* CuCoCr₂Te₆ (space group Imma): r²SCAN+rVV10 (remark: the magnetic order is undecided) magnetization M 0.5 μ_B/atom